* slab model of the monoclinic Hf0.5Zr0.5O2 (001) surface (P21/c, free-standing, 6 cation layers), alternating Hf/Zr layers, coverage of 3 H2O per 27 Å² surface cell on each side: r2SCAN on r2SCAN+rVV10 geometries (remark: not checked against measurements; some molecules are loosely bound and turn easily; sensitive to the arrangement of H) size of the vacuum-level shift from one face to the other 0.25 eV
* polar o-phase (Pca21) ZrO2 (100) film with 6 layers of metal ions and vacuum on both sides, polar axis along c, 2 H2O adsorbed on each surface per 26 Å² cell: HSE06 on r2SCAN+rVV10 geometries (remark: not checked against measurements; sensitive to the arrangement of H) size of the vacuum-level shift from one face to the other 0.00 eV, ionisation energy change ΔIE from the bare film (bulk band-edge reference, two-face average) -1.52 eV
* unsupported 8-cation-layer HfO2 (100) slab cleaved from the tetragonal P42/nmc phase, HF adsorbed on both surfaces at 1 per 37 Å² each, indexed to lattice parameters 3.6, 3.6 and 5.2 Å: r2SCAN on r2SCAN+rVV10 geometries (remark: not checked against measurements; it may have no barrier to the lower form; sensitive to the arrangement of H; only metastable) size of the vacuum-level shift from one face to the other 0.01 eV